Calculated properties

Calculations on K2SnBr6 (space group P21/c) with r2SCAN+rVV10 yield a cell volume per atom of 32.0 Å^3/atom.
Calculations on Au2BiCaSr (space group Amm2) with DFT-r2SCAN yield a cell volume per atom of 27.0 Å^3/atom.